Computed values

Crystal; Case; Theory; Remark; Shortest Cu–Cu bond [Å]; Length of the longest copper–copper bond [Å]; Cu(surface)-Ga(adsorbate) bond distance [Å]
clean (111) surface of copper; "surface Cu atom (bonded to 9 Cu, and to Ga of the adsorbate; level with the adsorbate-free surface's top heavy atom; one of 3 alike) beside reacted GaCl3 (split into ClGa (on Cu) and 2 × Cl (on Cu)), at a coverage of 1.14/nm²"; r2SCAN+rVV10; other products may be lower; 2.46; 2.55; 2.39